First-principles data

an O vacancy with added F near the interface of Al2O3 on GaN(0001), 1.1 Å into the amorphous Al2O3 from interface 2, the N face, (000-1), of GaN against Al2O3 by DFT (r2SCAN) (remark: one site in one model; a nearby site is lower; a lower state of another sort isn't counted; a lower structure may be missing; not checked against measurements) → binding energy (positive if bound) relative to interstitial F 5.2 Å into the amorphous Al2O3 (Fermi level at the VBM of GaN) 3.62 eV